According to GGA-PBEsol, the CsGaP (100) surface (space group Immm) (7.7 Å thin film) has a surface energy γ of 0.72 J/m².
At the r2SCAN+D3(BJ)-ATM level, the YScN2 (110) surface (space group I4_1/amd) (16.6 Å thin film) shows an ionization potential (IP) of 3.14 eV.